Computed values

At the r2SCAN+D3(BJ)-ATM level, AlNbO4 (aluminum niobium oxide) in #216 shows a formation energy of -2.95 eV per atom. At the optB88-vdW level, intermetallic Co5Ga in #65 (remark: doubtful: it includes the strain energy of another functional's geometry) shows a formation energy of -0.03 eV per atom. At the r2SCAN+SOC level, intermetallic V3Pd4 in #191 shows a formation energy of -0.16 eV per atom. At the hybrid DFT (HSE06) level, CuIn4Sb (copper indium antimonide) in #12 (remark: doubtful: it includes the strain energy of another functional's geometry) shows a formation energy of 0.08 eV per atom. At the PET-OMat-S (machine-learned potential) level, Na6S2Se in #139 shows a formation energy of -1.08 eV per atom. At the DFT (LDA) level, Sn2MgS2Se in #71 shows a formation energy of -0.77 eV per atom. According to SG4, HgCdMg2SSe3 in #38 has a formation energy of -0.75 eV per atom. At the MACE-MPA-0 (machine-learned potential) level, BiNbO4 (bismuth niobium oxide) in #13 shows a formation energy of -2.24 eV per atom. According to BEEF-vdW, PbMg2SiAs4 in #82 has a formation energy of -0.23 eV per atom. At the MS-PBEl level, ordered Mg0.4Zn0.6O in #44 shows a formation energy of -1.83 eV per atom. According to hybrid DFT (HSE06), RbK3Cl4F4 in #38 has a formation energy of -1.87 eV per atom. At the MACE-MPA-0 (machine-learned potential) level, BaCu2O3 (barium copper oxide) in #65 shows a formation energy of -1.41 eV per atom.